## C11H21AlO6 (P-1)
r2SCAN+rVV10 results
DOS effective mass m_d* of the conduction band: 11 m0
N_c at 300 K: 8.6e+20 cm^-3
spacing of the two lowest CBs: 0.00 eV
hole effective mass m_h*: 11 m0
DOS effective mass m*_DOS (holes): 9.5 m0
effective density of states at the valence band edge at 300 K: 7.4e+20 cm^-3

## ZrPdAg (P63/mmc)
DFT-r2SCAN results
L* value: 72
CIELAB a*: 4
colour coordinate b*: 8
CIELAB chroma C*: 9

## CaGaSbO5 (C2/c)
DFT-r2SCAN results
remark: elastically unstable
elastic stiffness C46: 45.3 GPa

## Cr4Mn2Zn3C3 (C2/c)
DFT-r2SCAN results
average Bader charge of Cr: 0.99 e
average Bader charge of Mn: 0.81 e
average Bader charge of Zn: -0.32 e
average Bader charge of C: -1.54 e

## NpPuTe6 (Amm2)
r2SCAN+rVV10 results
abs(m_spin) on Np (SOC): 3.65 Bohr magnetons
abs(m_spin) on Pu (SOC): 4.76 Bohr magnetons
total spin magnetic moment with spin-orbit coupling: 8.42 μB per formula unit

## Sc4Rh2CuGa (R-3m)
DFT-r2SCAN results
bulk modulus: 118 GPa

## V4Fe3Ru2 (P-3m1)
DFT-r2SCAN results
shear modulus μ: 89.6 GPa
Young's modulus of elasticity: 234 GPa
transverse contraction ratio: 0.30
density: 8.26 g/cm³
incompressibility K: 198 GPa
universal anisotropy index A^U: 0.10

## half-Heusler ScNiSb
r2SCAN+SOC results
spin-orbit splitting energy Δ_0 of the valence band: 0.10 eV
spin-splitting energy ΔE (VB): 0.00 meV
spin-splitting energy ΔE (CB): 3 meV
spin-splitting parameter α of the conduction band: 0.14 eV Å

## K3NaPd2F9 (P-3m1)
DFT-r2SCAN results
magnetic moment: 0.00 μ_B/atom

## Cs2SrMnCl6 (Fm-3m)
r2SCAN+U+rVV10 results
avg. Bader vol. (Cs): 38.9 Å^3
avg. Bader vol. (Sr): 17.7 Å^3
avg. Bader vol. (Mn): 11.0 Å^3
avg. Bader vol. (Cl): 33.0 Å^3

## Sr5V2N6 (C2/c)
r2SCAN shifted to the HSE06 gap results
computed E_onset − E_g: 0.11 eV
direct absorption onset at α = 10 μm⁻¹: 1.42 eV
589 nm absorption coefficient due to k-conserving transitions: 17 per μm
η_max of an ideal 0.5 μm thick solar cell (direct transitions only): 29.4 %

## YTaPt6 (P4/mmm)
DFT-r2SCAN results
volume per atom: 16.4 Å^3/atom